| Compound | Case | Functional | Remark | Gallium-71 quadrupolar coupling C_Q [MHz] |
|---|---|---|---|---|
| amorphous InGaZnO4 | Ga atom (bonded to 4 O; 3.27 Å from the defect) at an O vacancy holding one H (charge +1; as H on metal; the missing O was bonded to 3 In and 1 Ga; nearest metals In at 2.1 Å, In at 2.2 Å, Ga at 2.3 Å, In at 2.3 Å and Ga at 3.3 Å) | LAK on r2SCAN geometries | such values missed their lab check; a learned potential made the glass; the sign means little, as η is near 1 | -13.5 |